Ag substituting for one Ni atom 4.0 Å beneath the (111) surface of ferromagnetic Ni
functional: rev-vdW-DF2
z(Ag) − z(top atoms of clean surface): -3.96 Å
Ag displacement from the ideal lattice site: 0.05 Å
Ag–Ni nearest-neighbour distance: 2.52 Å
Bader net atomic charge Q(Ag): -0.16 e
net change in the slab magnetic moment: -0.9 μB
maximal displacement magnitude among host atoms: 0.14 Å